Calculated properties

At the r2SCAN+rVV10 level, C13H9IN2O2 (space group P-1) shows a ⟨V_Bader⟩(C) of 10.6 Å³, a ⟨V_Bader⟩(H) of 6.3 Å³, a ⟨V_Bader⟩(O) of 16.8 Å³, a ⟨V_Bader⟩(N) of 11.5 Å³ and a ⟨V_Bader⟩(I) of 44.9 Å³. According to DFT-r2SCAN, Sn3SbF9 (space group Pbcm) has a pressure coefficient of the band gap dE_g/dP of -178 meV/GPa, a calculated dE_g/d ln V of 2.87 eV, a calculated hydrostatic deformation potential of the lowest direct gap (dE/d ln V) of 2.87 eV and a bulk modulus −V(∂P/∂V) of 16.1 GPa.